Formula	Space group	Case	Functional	Remark	Total magnetic moment per atom [μB/atom]
tetragonal FeRh2In	P4/mmm	spins up-up-down	r²SCAN	-	0.40
rhombohedral HfTi2Cr2N5	R3m	-	GGA-PBEsol	-	0.48
tetragonal CuPt4Ni3	I4/mmm	-	r²SCAN+rVV10	-	0.52
orthorhombic uranium(V,VI) oxide	Cmmm	+2.25% biaxial strain in the (010) plane, other dimensions held	MS1	-	0.18
tetragonal Mn4Co3Pd	P4/mmm	-	LDA	doubtful: it relaxed to a cell whose proportions differ from the given one's by over 8%	1.82
monoclinic ZrScFe7	Cm	-	GGA-PBEsol	-	1.44
H2CoO2	-	freestanding sheet, spins up-up-down	GGA-PBEsol	-	0.20
CsMnCl3	Pm-3m	+3% biaxial strain in the (001) plane	r²SCAN	-	0.00
tetragonal Fe5Si7	I4mm	-	AM05	-	0.14
B2 TiAu	Pm-3m	at 5 GPa	AM05	-	0.00
trigonal Mn3Fe2Pd	P3m1	-	GGA-PBEsol	not the ground state; doubtful	0.40
orthorhombic manganese ditelluride	Pnnm	-	LDA	-	0.00